DFT results

[DFT-r2SCAN] La2YHfN4 (P2/m): nearest-neighbour bond length d(Hf–N) = 2.29 angstrom, nearest-neighbour bond length d(Y–N) = 2.43 angstrom, nearest-neighbour bond length d(La–N) = 2.56 angstrom
[DFT-HSE06] MgAl2(PO4)2(OH)2·8H2O (P-1): theoretical bandgap = 7.00 eV
[DFT-r2SCAN] UNiC2 (P4/nmm): C–C nearest-neighbor distance = 1.45 angstrom, nearest-neighbour bond length d(Ni–C) = 2.12 angstrom, nearest-neighbour bond length d(U–C) = 2.35 angstrom
[r2SCAN+U] NaCoRuCl6 (C2): EFG Vzz (Na) = -0.30 ×10²¹ V/m², EFG asymmetry (Na) = 0.06, unsigned quadrupole coupling constant (QCC) of Na = 0.757 MHz, maximum sodium nuclear quadrupole resonance (NQR) frequency = 0.379 MHz, EFG Vzz (Co) = 8.08 ×10²¹ V/m², EFG asymmetry (Co) = 0.10
[r2SCAN+rVV10] SrCuMnTe3 (Cmcm): 5p orbital population per Te atom (occupied states) = 4.9, band center ε_5p − EF of occupied Te states = -2.78 eV
[DFT-r2SCAN] Ni7Zn2Ga3 (Fmmm): unscreened free-electron (Drude) plasma energy = 4.98 eV, lowest principal unscreened plasma frequency = 3.80 eV, lowest plasmon energy = 16.34 eV, plasmonic figure of merit −ε′/ε″ at 633 nm = 0.56, solar-weighted absorptance of an optically thick sample = 38 %, daylight transmission at 10 nm thickness = 35 %
[DFT-HSE06] TiF3 (Cmmm): theoretical bandgap = 2.43 eV
[DFT-r2SCAN] LaRhIrSnP (P4/nmm): 5d orbital population per La atom (occupied states) = 2.1, band center ε_5d − EF of occupied La states = -2.78 eV, 4f orbital population per La atom (occupied states) = 0.2, band center ε_4f − EF of occupied La states = -1.92 eV, 4d orbital population per Rh atom (occupied states) = 8.3, band center ε_4d − EF of occupied Rh states = -3.03 eV
[DFT-r2SCAN] Y2Au4CdIn (P4/mmm): EFG Vzz (Cd) = -0.13 ×10²¹ V/m², EFG asymmetry (Cd) = 0.00, EFG Vzz (In) = 0.55 ×10²¹ V/m², EFG asymmetry (In) = 0.00, unsigned quadrupole coupling constant (QCC) of In = 10.3 MHz, maximum indium nuclear quadrupole resonance (NQR) frequency = 1.71 MHz
[DFT-r2SCAN] Ba3Ag9Al2 (Immm): L* = 82, CIELAB red-green coordinate a* = 0.00, CIE b* = 4, chroma C* = 4
[DFT-r2SCAN] PtAg3 (R-3m): ⟨ε2^inter⟩ (800–2500 nm) = 31
[DFT-r2SCAN] Nb6FeAs2 (P-62m): maximum ρλ over the transport axes = 20.0 ×10⁻¹⁶ Ω m²
[DFT-r2SCAN] AcCuAsH (P3m1): me* (DOS) = 0.24 m_0, Nc at 300 K = 3e+18 per cm³, energy offset of the second conduction band from the first = 2.73 eV, hole mass = 0.27 m_0, mdh* = 0.53 m_0, hole effective density of states (Nv) at 300 K = 9.6e+18 per cm³
[r2SCAN shifted to the HSE06 gap] Y6AgGe2S14 (P1): theoretical absorption threshold measured from the band-gap energy = 0.04 eV, direct absorption onset at α = 10 μm⁻¹ = 0.93 eV, direct optical absorption coefficient α at λ = 589 nm = 8.4 per μm, maximum theoretical PV efficiency for a 0.5-micrometer-thick absorber (direct absorption only) = 21.7 %
[r2SCAN+rVV10] C3H14F5N (P-1): formation energy from the elements = -0.88 eV/atom
[r2SCAN+U] Ca2NbVO6 (P-1): magnetic moment = 0.00 Bohr magnetons per atom
[DFT-r2SCAN] NbMn3Rh4 (P4/mmm): D(EF) = 0.25 per eV per atom
[r2SCAN+U] Ti2Sn(PO4)3 (R-3c): nearest-neighbour bond length d(P–O) = 1.53 angstrom, nearest-neighbour bond length d(Ti–O) = 1.93 angstrom, nearest-neighbour bond length d(Sn–O) = 2.52 angstrom
[r2SCAN+rVV10] Cs2YbBr2F2 (I4/mmm): shear modulus = 12.9 GPa, modulus of elasticity = 33.5 GPa, Poisson's coefficient ν = 0.30, crystal density = 5.35 g/cm³, bulk modulus = 26.2 GPa, universal anisotropy index A^U = 3.8
[r2SCAN+rVV10] Ba2MgThSe5 (Cmc2_1): nearest-neighbour bond length d(Mg–Se) = 2.51 angstrom, nearest-neighbour bond length d(Th–Se) = 2.89 angstrom, nearest-neighbour bond length d(Ba–Se) = 3.19 angstrom
[r2SCAN+rVV10] BiInS2 (C2/m): ε1 at 633 nm = 13, Im(ε) at 633 nm = 5.4
[r2SCAN with spin–orbit coupling] Ta2VRu (Fm-3m): Ta orbital moment for magnetization along the a axis = -0.017 μB, V orbital moment for magnetization along the a axis = -0.030 μB
[DFT-r2SCAN] Ba2AgAu3As4 (P-4m2): C11 = 99.7 GPa, C12 = 59.6 GPa, C13 = 61.3 GPa, C33 = 103 GPa, C44 = 36.5 GPa, C66 = 21.9 GPa
[r2SCAN+rVV10] Y4AuBiSe2 (P2/m): nearest-neighbour bond length d(Y–Se) = 2.87 angstrom, nearest-neighbour bond length d(Y–Au) = 2.95 angstrom, nearest-neighbour bond length d(Y–Bi) = 3.05 angstrom